First-principles data

| crystal | system | method | remark | log10 of the rate of crossing the barrier in s⁻¹ (from the gas at 1 Torr, per free site, 250 °C) | log10 of the rate of crossing the barrier in s⁻¹ (from the gas at 1 Torr, per free site, 600 °C) | log10 of the rate constant of crossing the barrier in s⁻¹ (from the adsorbed state, 25 °C) | log10 of the rate constant of crossing the barrier in s⁻¹ (from the adsorbed state, 250 °C) | log10 of the rate constant of crossing the barrier in s⁻¹ (from the adsorbed state, 600 °C) |
|---|---|---|---|---|---|---|---|---|
| (101) surface of α-cristobalite SiO2 with a single-silanol density of 4.9 nm⁻² | etch step (*O)3SiH + HF(g) → (*O)2SiHF + *OH (HF breaking the Si-O back bond), simulation box with 1.63 nm² in-plane area | transition-state theory on rev-vdW-DF2//r2SCAN+rVV10 | r2SCAN+rVV10 missed its lab check on barriers | -4.7 | -1.8 | -10.4 | -0.7 | 4.5 |